Calculated properties

- Ti₆IrGe₂ (P6̄2m, #189), Ge_Ti⁰ center (14-fold site), 27-atom simulation cell, with respect to the elemental phases: HSE06 (remark: doubtful: it includes the strain energy of another functional's geometry) formation energy 0.47 eV
- Ta₅W₅Mo₂ (C2/m, #12), Vac_Ta⁰ center (next to 2 Mo, 6 Ta and 6 W), 36-atom simulation cell, with respect to the elemental phases: r2SCAN-L (remark: doubtful: it includes the strain energy of another functional's geometry) formation energy 4.04 eV
- MoNi6Al (P4/mmm), neutral Mo vacancy, 32-atom cell, from the pure elements: MACE-MPA-0 (machine-learned potential) formation energy 1.36 eV
- ScSnO₂ (R3̄m, #166), Vac_Sn⁰ center, 28-atom simulation cell, with respect to the elemental phases: PBEsol formation energy 1.02 eV
- Zr₂AuAg (P4mm, #99), Cᵢ⁰ center, 32-atom simulation cell, with respect to the elemental phases: r2SCAN formation energy 0.51 eV
- CaY₂AlO (P4/mmm, #123), Vac_O⁰ center, 30-atom simulation cell, with respect to the elemental phases: HSE06 (remark: doubtful: it includes the strain energy of another functional's geometry) formation energy 6.91 eV
- CsRbHOCl (Cm, #8), Oᵢ⁰ center, 30-atom simulation cell, with respect to the elemental phases: PBEsol formation energy 0.40 eV
- ordered Zr₃In₀.₇₅Ga₀.₂₅ (P4/mmm, #123), Vac_In⁰ center (site 1 of 2), 32-atom simulation cell, with respect to the elemental phases: PBEsol formation energy 3.75 eV
- Li₇AuN₂ (Cmmm, #65), Vac_N⁰ center, 40-atom simulation cell, with respect to the elemental phases: SevenNet-0 (machine-learned potential) formation energy 1.67 eV
- Zr₄RuPd (P4/mmm, #123), Vac_Zr⁰ center (13-fold site), 24-atom simulation cell, with respect to the elemental phases: optB88-vdW (remark: doubtful: it includes the strain energy of another functional's geometry) formation energy 3.49 eV
- La₂Rh₃AuGa₄ (P4̄m2, #115), Vac_Ga⁰ center (site 1 of 3), 30-atom simulation cell, with respect to the elemental phases: r2SCAN+SOC (remark: doubtful: it includes the strain energy of another functional's geometry) formation energy 1.58 eV
- Ga2TeSe, neutral Te vacancy in a sheet, 32-atom cell, from the pure elements: r2SCAN formation energy 2.51 eV